Simulation summary

With ωB97M-V/SMD//B3LYP-D4, we obtain for Si-Si cleavage by HF2⁻(aq) in SiGe modeled as the SiH(GeH3)2-SiH3 cluster (3 further explicit waters, etchant at 1 mol/L, associative path) (remark: this method missed its lab check; no saddle was found, so a constrained structure stands in for it) a Gibbs energy of the second transition state relative to the separated reactants (Si-Si breaks, 25 °C) of 112.4 kJ/mol. With PBE0-D3(BJ)/SMD//B3LYP-D4, we obtain for the H3O⁺-promoted hydrolysis of the Si–N bond of the Si3N4 model cluster Si(OH)3-NH2 in water (4 further explicit waters, etchant at 1 mol/L, associative path) (remark: this method missed its lab check; in ωB97M-V/SMD it lies below a neighboring minimum, so is no barrier from that side) a Gibbs energy of the second transition state relative to the separated reactants (H transfer, 25 °C) of -13.5 kJ/mol. With r2SCAN-D4/SMD//B3LYP-D4, we obtain for Si–N bond cleavage by aqueous OH⁻ in the silicon nitride cluster model SiF3-NH2 (3 further explicit waters, etchant at 1 mol/L, associative path) (remark: this method missed its lab check; in ωB97M-V/SMD it lies below a neighboring minimum, so is no barrier from that side) a Gibbs energy of the second transition state relative to the separated reactants (2 H transfers, 25 °C) of -1.6 kJ/mol and a Gibbs energy of the fourth transition state relative to the separated reactants (H transfer, 25 °C) of -55.8 kJ/mol. Calculations on F⁻-induced V–O bond scission in the V2O5 model cluster VO(OH)2-OVO(OH)2 in water (3 further explicit waters, etchant at 1 mol/L, a path on which the metal first binds the new group) with r2SCAN-D4/SMD//B3LYP-D4 (remark: this method missed its lab check; in ωB97M-V/SMD it lies below a neighboring minimum, so is no barrier from that side; includes the metal's uptake of water; the metal may hold too few waters; forms with a further bridge, which can be much lower, were left out) yield a Gibbs energy of the second transition state relative to the separated reactants (2 H transfers, 25 °C) of -6.5 kJ/mol. With ωB97M-V/C-PCM//B3LYP-D4, we obtain for the aqueous cleavage of the Si-N bond of Si(NHSiH3)(OH)2-NHSiH3 (a cluster model of silicon nitride) by F⁻ (3 further explicit waters, etchant at 1 mol/L, associative path) (remark: this method missed its lab check; in ωB97M-V/SMD it lies below a neighboring minimum, so is no barrier from that side) a Gibbs energy of the second transition state relative to the separated reactants (H transfer, 25 °C) of 55.6 kJ/mol. With PBE0-D3(BJ)/SMD//B3LYP-D4, we obtain for aqueous-phase Si-C bond scission by acidic hydrolysis (H3O⁺) in the Si(CH2SiH3)2F-CH2SiH3 cluster model of SiC or SiCO (3 further explicit waters, etchant at 1 mol/L, direct path with no adduct) (remark: this method missed its lab check; no saddle was found, so a constrained structure stands in for it; probably too high, as the hydronium must stay beside the bond) a Gibbs energy of the second transition state relative to the separated reactants (Si-O forms, Si-C breaks and H transfer, 25 °C) of 167.5 kJ/mol. Calculations on the aqueous cleavage of the Ge-O bond of GeH2(SiH3)-OH (a cluster model of SiGe) by acid hydrolysis with H3O⁺ (3 further explicit waters, etchant at 1 mol/L, associative path) with LC-ωPBE-D3(BJ)/SMD//B3LYP-D4 (remark: this method missed its lab check; no saddle was found, so a constrained structure stands in for it) yield a Gibbs energy of the second transition state relative to the separated reactants (Ge-O breaks, 25 °C) of 32.3 kJ/mol. Calculations on Ge-O bond breaking by H3PO4(aq) in a cluster model of germanium (GeH2(GeH3)-OH) (3 further explicit waters, etchant at 1 mol/L, associative path) with r2SCAN-D4/SMD//B3LYP-D4 (remark: this method missed its lab check; no saddle was found, so a constrained structure stands in for it) yield a Gibbs energy of the second transition state relative to the separated reactants (Ge-O breaks, 25 °C) of 18.9 kJ/mol.